First-principles data

compound & case & method & remark & isotropic hyperfine coupling constant of ¹⁷⁷Hf [MHz] & dipolar ¹⁷⁷Hf hyperfine coupling constant T (A∥ = a_iso + 2T) [MHz] \\
\hline
ferroelectric orthorhombic hafnium(IV) oxide & defect pair of interstitial H and Al substituting for Hf, charge +1, spin 1/2, about C1 symmetry, nucleus: Hf with 7 O at 2.05 to 2.26 Å, 2.13 Å from the atom with the most spin & r²SCAN on HSE06 geometries & a lower, rearranged state exists; the electron may be partly the host's own; the isotropic part lacks core polarization & -13.2 & -0.30 \\